DFT results

AgGaSeS in Pmm2, 1 + 1 superlattice / AFQMC / cohesive energy: 3.414 eV/atom
silver aluminium sulfide in P3m1 / AFQMC / cohesive energy: 4.003 eV/atom
NaCuBrI in P3m1 / AFQMC / cohesive energy: 2.888 eV/atom